PBEsol gives rhombohedral Y3InCu4O8 [R-3m] a bulk modulus of 127 GPa.

rVV10 predicts that monoclinic ZrGe2S5Te [Cm] has a G_Hill of 12.72 GPa, a Hill-averaged Young's modulus of 33.55 GPa, an ω_max(Γ) of the simulation cell of 345.6 cm^-1, a mixing enthalpy with respect to P31m Ge3S5Te and P31m Zr3S5Te of 29.62 meV per atom and a polycrystalline Poisson's ratio ν (Hill average) of 0.319.

PBEsol predicts that cubic Cu3InC [Pm-3m] has a polycrystalline Poisson's ratio ν (Hill average) of 0.362, a polycrystalline P-wave velocity of 4.920 km/s, a polycrystalline transverse sound velocity of 2.290 km/s and a θ_D from elastic constants of 329.9 K.

rev-vdW-DF2 predicts that triclinic RuSn4P4 [P1] (remark: doubtful: it includes the strain energy of another functional's geometry) has an E_f of -0.2 eV per atom.

LDA gives rhombohedral SrY2P [R-3m] a calculated band gap of 0.0 eV.

r2SCAN predicts that cubic strontium metasilicate [Pm-3m] (-2.4% axial strain in the [110] direction) has a lowest optical-branch frequency at the BZ center (negative for an imaginary mode) of 247.8 cm^-1, a lattice thermal conductivity (κ_xx + κ_yy + κ_zz)/3 at room temperature of 17.12 W/mK and a Tr(κ_L)/3 at room temperature with zero isotopic mass variance of 17.23 W/mK.

HISS predicts that Al4N3P [Pm] (+1.5% biaxial strain in the (001) plane) has a lowest optical-branch frequency at the BZ center (negative for an imaginary mode) of 180.4 cm^-1.

r2SCAN+rVV10 gives trigonal Pb6S3Se2Te [P3m1] a calculated minimum direct band gap of 1.083 eV.

SOGGA predicts that BaFe2C2 [I4/mmm] (+3% biaxial strain in the (001) plane, other dimensions held) has a lowest optical-branch frequency at the BZ center (negative for an imaginary mode) of 85.32 cm^-1.

rVV10 gives orthorhombic W2TiMoSe8 [Pmm2] ([010]–[100] shear strain: +1.5%) a lowest optical-branch frequency at the BZ center (negative for an imaginary mode) of 20.05 cm^-1.

rev-vdW-DF2 gives LaRu2Zn3 [P6/mmm] a density of states N(E) averaged over approximately E_F ± 0.2 eV of 0.792 states/eV per atom.

PBEsol predicts that hexagonal Sc3Rh2In3 [P-62m] has a density of states N(E) averaged over approximately E_F ± 0.2 eV of 0.652 states/eV per atom, a G_Hill of 44.28 GPa, a Hill-averaged Young's modulus of 116.2 GPa, an elastic modulus C11 of 168.2 GPa, an elastic modulus C12 of 78.85 GPa and an elastic modulus C13 of 77.65 GPa.

N12 predicts that monoclinic YNi [P2_1/m] has a density of states N(E) averaged over approximately E_F ± 0.4 eV of 0.756 states/eV per atom.

vdW-DF2 gives tetragonal KAgH2F4 [I422] an elastic modulus C33 of 66.65 GPa, an elastic modulus C44 of 8.56 GPa, a polycrystalline Poisson's ratio ν (Hill average) of 0.378, a polycrystalline P-wave velocity of 4.082 km/s, a polycrystalline transverse sound velocity of 1.805 km/s and a θ_D from elastic constants of 257.5 K.

optB88-vdW predicts that tetragonal LaPdZnSi2 [I-4m2] (constrained to the LaPdZnGe2 lattice) (remark: without LO-TO splitting) has a top zone-centre optical mode of 308 cm^-1.

HSE06 predicts that hexagonal WVTe4 [P-6m2] has a highest spin magnetic moment among all atomic sites of 1.478 Bohr magnetons.

HSE06 predicts that monoclinic Sn4AsIBr4 [Cm] has a volumetric mass density of 4.604 g/cm³, a nearest-neighbor distance averaged over all atoms of 2.946 Å, an a-axis length of 19.40 Å, a unit-cell parameter b of 4.338 Å, a c lattice constant of 8.812 Å and a cell angle beta (conventional cell) of 104.3 degrees.

r2SCAN gives triclinic In2SnTe4S [P1] (remark: doubtful: it relaxed to a cell whose proportions differ from the given one's by over 8%) a bulk modulus of 13 GPa.

PBEsol gives LiCuSc2Se4 [I-42m] a static dielectric constant κ of 10.

MACE-MPA-0+D3(BJ) (machine-learned potential) predicts that rhombohedral BaLa2TiO6 [R3] has a G_Hill of 35.00 GPa, a Hill-averaged Young's modulus of 94.15 GPa, an elastic modulus C11 of 196.2 GPa, an elastic modulus C12 of 114.4 GPa, an elastic modulus C13 of 62.75 GPa and an elastic modulus C33 of 109.1 GPa.

HSE06 predicts that tetragonal SrGaAlTe4 [P4/nbm] has an E_f of -1.0 eV per atom.

PET-OMat-S (machine-learned potential) predicts that Hg8SeTe7 [P3m1] has a lowest optical-branch frequency at the BZ center (negative for an imaginary mode) of 12.07 cm^-1.

PBEsol gives trigonal Co3PtNi2 [P3m1] an atomic volume of 11 Å³/atom.

PBEsol on HSE06 bands+SOC predicts that rhombohedral AlBP2 [R3m] (remark: doubtful) has an isotropic average of the electron mobility at room temperature of 541.3 cm² V⁻¹ s⁻¹, a basal-plane electron mobility at room temperature of 477.8 cm² V⁻¹ s⁻¹, an electron mobility (∥ c, 300 K) of 668.3 cm² V⁻¹ s⁻¹, a 300 K hole mobility μ_p, avg. over crystal directions of 311.2 cm² V⁻¹ s⁻¹, a μ_h (⊥ c, 300 K) of 417.0 cm² V⁻¹ s⁻¹ and a hole mobility parallel to c at room temperature of 99.67 cm² V⁻¹ s⁻¹.